Calculated properties

According to r2SCAN+rVV10, the etch step (*Si)(*SiH)2Si• + CH2F2(g) → (*Si)(*SiH)2SiF + CH2F(g) (the dangling bond taking F from CH2F2) on Si(110) with a single hydrogen atom chemisorbed on each first-layer silicon atom (in-plane cell area of 1.25 nm²) has a length of the new silicon–fluorine bond in the reaction product of 1.62 Å.
At the r2SCAN+rVV10 level, the etch step (*O)2SiF(OH) + HF(g) + H2O(g) → (*O)2SiF2 + H2O(g) + H2O(g) (HF replacing OH, with H2O as the proton's relay) on α-quartz SiO2(0001) with 9.7 geminal silanols per nm² (1.44 nm² cell) shows a length of the new silicon–fluorine bond in the reaction product of 1.58 Å.